Computed values

crystal, case, functional, remark, result
amorphous InGaZnO_x (In/Ga/Zn molar ratio 2/1/2), "O atom (neighbours Zn at 2.05 Å (which has 4 O), In at 2.16 Å (5 O), In at 2.32 Å (5 O), In at 2.32 Å (5 O)), defect-free, quenched sample 1, 1 eV broadening, energy scale calibrated to ZnO's measured peak", LAK with a full core hole on r2SCAN geometries, such values missed their lab check; a learned potential made the glass, peak energy of the O K-edge absorption (5th of 5 peaks) 545.5 eV
"Hf0.5Zr0.5O2:Ba (Pca2₁, 3.12% cation-site substitution, 1.56% of O sites vacant for charge balance)", "(111) film at -1% biaxial strain, one quasi-random Zr16Hf15BaO63 cell, single domain, axis 1 the long one and 3 along the polarization as counted from fluorite", r2SCAN+rVV10, not checked against measurements, elastic constant C44 92 GPa; elastic constant C55 93 GPa; elastic constant C66 125 GPa
"wurtzite AlN with B on 16.7% of the cation sites, with the dopants confined to every second basal plane", "stress-free, Al40B8N48 cell", HSE06, the same calculation in r2SCAN+rVV10 missed its lab check, optical permittivity perpendicular to c 4.27; optical permittivity along c 4.40
bare AlN(10-10), "band of the antisymmetric Si-C stretch of CH3 bonded to Si (mixed with the rock of CH3 bonded to Si; one mode per cell) at the reacting site after the step SiMe3(NMe2) → SiMe3* + NMe2*, 0.9 nm² cell", rev-vdW-DF2, the product may have lower forms, harmonic wavenumber 686 cm-1